With r2SCAN+D3(BJ)-ATM, we obtain for tetragonal Sn3GeO8 (#115) a static dielectric constant κ of 14.3.

With AM05, we obtain for tetragonal YAsTe (#129) a formation energy per atom of -1.19 eV/atom.

With HSE06 hybrid DFT, we obtain for rhombohedral Al2Ga4BAs7 (#160) a theoretical band gap of 0.69 eV.

With r2SCAN+rVV10, we obtain for SrMgAu2Si2 (P-3m1) an average volume per atom of 20.1 A^3/atom.

With r2SCAN meta-GGA, we obtain for cubic Zn2KRbF6 (#225) (remark: doubtful) a reciprocal of the direction-averaged inverse hole effective mass of 1.135 m_e.

Calculations on hexagonal In2Pt4YCa (#187) with PET-OMat-S (machine-learned potential) yield a softest optical mode frequency at q = 0 (negative if unstable) of 47.24 1/cm.

Calculations on monoclinic In2MgSe2Te2 (#5) with r2SCAN meta-GGA yield an average volume per atom of 32.6 A^3/atom.

With AM05, we obtain for CsCl-type FeSi an average volume per atom of 10.1 A^3/atom.

Calculations on full-Heusler Fe2TiSi with BEEF-vdW yield a softest optical mode frequency at q = 0 (negative if unstable) of 297.9 1/cm.

Calculations on cubic ZnIn2MgF6 (#225) with DFT (PBEsol) yield a theoretical band gap of 2.62 eV.

With DFT (PBEsol), we obtain for cubic AlCu7 (#225) (on the lattice of Rh7Al) a softest optical mode frequency at q = 0 (negative if unstable) of 83.44 1/cm.

Calculations on CuAl3Sb2Te2 (P-4m2) with rev-vdW-DF2 yield a reciprocal of the direction-averaged inverse hole effective mass of 0.221 m_e.

Calculations on TiSiO4 (I-4m2) with PBEsol+U yield a theoretical minimum direct band gap of 2.949 eV.

With DFT (PBEsol), we obtain for triclinic Al4GaP4N (#1) a bulk elastic modulus of 101 GPa.

With PBEsol+U, we obtain for orthorhombic NiMg2O3 (#71) (-1% uniaxial strain along [100]) an average volume per atom of 9.0 A^3/atom.

With r2SCAN meta-GGA, we obtain for rhombohedral NbLu2LiO6 (#146) (on the lattice of LiLa2NbO6) a static dielectric constant κ of 24.7.